Computed values

Q: What does DFT (PBE) give for the (11-20) surface plane of rhombohedral FePd (iron palladium) (space group R-3m) (5.4 Å thick film)?
A: The net moment is 1.67 μB per atom.

Task: estimate the DFT (PBE) result for orthorhombic ordered SnGe0.5Si1.5N4 (space group Imm2).
Answer: lattice constant a 5.895 Å, lattice constant b 5.947 Å and lattice constant c 8.322 Å